First-principles data

crystal	space group	case	theory	remark	result
SrPtSi	P2₁3	at the r2SCAN equilibrium geometry	r²SCAN + Boltzmann transport with a constant mean free path	not checked against measurements	transverse orbital magnetoresistance ratio averaged over three axes for field times mean free path of 100 T nm 1.0 %; transverse orbital magnetoresistance ratio averaged over three axes for field times mean free path of 1000 T nm 44 %; longitudinal orbital MR (three-axis average, field × mean free path = 100 T nm) 0.51 %; longitudinal orbital MR (three-axis average, field × mean free path = 1000 T nm) 11 %
the reaction CH3CH* → CH3C* + H* on Rh(111)	-	-	harmonic transition-state theory on RPBE//rev-vdW-DF2	-	log10 of the forward rate constant in s⁻¹ at 200 °C 13.0; log10 of the forward rate constant in s⁻¹ at 300 °C 13.1; log10 of the forward rate constant in s⁻¹ at 400 °C 13.1; 300 °C reverse rate constant per site at unit coverages, log10(k/s⁻¹) 6.1
clean (0001) surface of ruthenium	-	reaction RuO4 → RuO3* + O* at a full inhibitor layer of pyridine (bound by pyridine → pyridine*; 2.5 per nm²), less one molecule per cell,, in-plane cell area 1.57 nm²	r²SCAN+rVV10	not checked against measurements; from a constrained structure, not a true saddle	apparent activation energy relative to the separated reactants -5.55 eV; E_TS(inhibited) − E_TS(uninhibited), each at its best site -0.29 eV
bare TiN(100) slab	-	reaction RuO4 → RuO3* + O* at a full inhibitor layer of 1,3-dimethylimidazol-2-ylidene (bound by IMe → C5H7N2* + ½ H2; 3.4 per nm²), less one molecule per cell,, supercell area 1.78 nm², p_gas = 10 Pa	transition-state theory on rev-vdW-DF2//r²SCAN+rVV10	not checked against measurements; from a constrained structure, not a true saddle; its electronic state is in doubt; other bonds change too; with estimated vibrations	log10(net TOF / s⁻¹) at 150 °C, without competing reactions 4.3; log10(net TOF / s⁻¹) at 250 °C, without competing reactions 4.3; log10(net TOF / s⁻¹) at 350 °C, without competing reactions 4.2
Hf₀.₅Zr₀.₅O₂, tetragonal, S.G. P42/nmc, cation sites 3.12% In and 3.12% Ta	-	relaxed lattice parameters and positions (zero stress), one Hf₁₅Zr₁₅InTaO₆₄ SQS, no configurational averaging	r²SCAN+rVV10	not checked against measurements	calculated band gap (counting any defect levels) 4.44 eV
bare W(110)	-	reaction [C4H9O3P]H* + MoO2Cl2 → [C4H9O3P]MoOCl2(OH)* at a full inhibitor layer of butylphosphonic acid (bound by BuPO3H2 → PC4H10O3* + ½ H2; 5.4 per nm²), less one molecule per cell,, 1.48 nm² cell, gas at 10 Pa	transition-state theory on optB88-vdW//r²SCAN+rVV10	not checked against measurements; from a constrained structure, not a true saddle; its electronic state is in doubt; the adsorbed precursor is ionized, so this holds only at about one per cell; the reference layer relaxed to a lower form; the top may be a constrained point on the way into the layer; with estimated vibrations	activation energy for reaction out of the adsorbed state from the Arrhenius equation at 400 °C 0.57 eV; log10[k(400 °C)/s⁻¹] for the adsorbed precursor state reacting 7.9
electron-attachment-induced cleavage of vapor-phase MoCl₂I into neutral MoCl₂ and the atomic iodine anion	-	-	B2GP-PLYP-D3(BJ)//ωB97X-D3(BJ)	not checked against measurements	thermodynamic energy threshold E_thr at 0 K -0.14 eV
NH3 adsorbed on GaN(0001), with OH on three in four of the top Ga atoms and H2O on the rest	-	coverage 0.95 per nm², reacted: NH4 (with H from the surface, unbound)	RPBE-D3//r²SCAN+rVV10	not checked against measurements; the slab has an unscreened polarization field; the surface is metastable, as it has a lower form; other products may be lower	reactive adsorption energy from the gas (negative if exothermic) -0.85 eV
SiO₂ (amorphous, dried, strained and exposed Si, free OH: 1.4/nm²)	-	Cl atom (in CH3AlCl; bonded to Al; accepting an H bond from O) of reacted AlMe2Cl (split into CH3AlCl (on O) and CH3 (on Si)), coverage 0.69 × 10¹⁴ cm⁻²	r²SCAN ΔSCF on r²SCAN+rVV10 geometries	not checked against measurements; one small patch, and a learned potential made the glass; the surface is metastable, as it has a lower form; other products may be lower	core-level Cl 2p3/2 binding-energy shift (relative to Cl bonded to Al in gaseous AlMe2Cl) 0.25 eV; initial-state part of the Cl 2p3/2 shift (relative to Cl bonded to Al in gaseous AlMe2Cl) 1.02 eV; final-state (screening) part of the Cl 2p3/2 shift (relative to Cl bonded to Al in gaseous AlMe2Cl) -0.77 eV
the gas-phase abstraction SiHCl3 + CH3 → SiHCl2 + CH3Cl	-	-	transition-state theory with Eckart tunneling on ωB97M-V//ωB97X-D3(BJ)	-	decadic logarithm of the fraction of reactive collisions in the infinite-pressure limit at 100 °C -22.6; decadic logarithm of the fraction of reactive collisions in the infinite-pressure limit at 200 °C -18.5; decadic logarithm of the fraction of reactive collisions in the infinite-pressure limit at 300 °C -15.9; decadic logarithm of the fraction of reactive collisions in the infinite-pressure limit at 400 °C -14.0
otherwise H-saturated 4H-SiC(112̄0)	-	reaction C3H8(g) → CH(CH3)2* + H* (dissociative adsorption; CH(CH3)2 goes to the Si atom and H to the C atom) at two bonded surface atoms (bare Si and bare C), in-plane supercell area 1.07 nm²	transition-state theory on r²SCAN+rVV10	this method missed its lab check on barriers; a lower path may exist	log10 of the rate constant in s⁻¹ from the adsorbed state at 1100 °C 8.6; log10 of the rate constant in s⁻¹ from the adsorbed state at 1350 °C 9.3
bare amorphous InGaZnO4	-	etch step SF4(g) → F (on 1 Ga) + SF3 (on 1 O) (SF4 breaking its S-F bond), 1.16 nm² cell	r²SCAN+rVV10	one patch of a glass that a learned potential made	ΔZPE for reactant adsorption 0.02 eV; ZPE(product) − ZPE(separated reactants) 0.02 eV
reaction Ir(CH2CHCH2)(CO)3(g) + Al(C2H5)3(g) → IrAl(s) + 5/6 CH3CHCH2(g) + 13/4 C2H4(g) + 3 CO(g) + H2(g)	-	-	ωB97M-V with measured sublimation enthalpies and rev-vdW-DF2's formation energy of the solid	this method missed its lab check	enthalpy change of the reaction at 298 K 1.31 eV
gaseous BMe3(OH2)	-	name: aquatrimethylboron	B2GP-PLYP-D3(BJ)//ωB97X-D3(BJ)	not checked against measurements; the ion is at best metastable	E(neutral) − E(anion) at the optimised anion geometry (weakly bound fragments) 3.57 eV
Σ17 (410)[001] symmetric tilt grain boundary in bcc Nb	-	-	r2SCAN	may depend on the cell's size	smallest distance between two Nb atoms 2.53 Å
Si(110) covered by 1 ML H (one per top Si atom)	-	etch step I(g) → I (on its neighbour Si), with the surface's Si-Si parted (the first reaction of I• near the Si-Si chain bond of (*Si)(*SiH)2SiI), 1.25 nm² slab cell	transition-state theory on RPBE//r²SCAN+rVV10	r2SCAN+rVV10 missed its lab check on barriers; a barrierless path may exist; another bond may react more easily; semilocal DFT tends to lower or remove radicals' barriers	log10 of the rate constant (s⁻¹) from the adsorbed state at 25 °C 7.2; log10 of the rate constant (s⁻¹) from the adsorbed state at 250 °C 9.6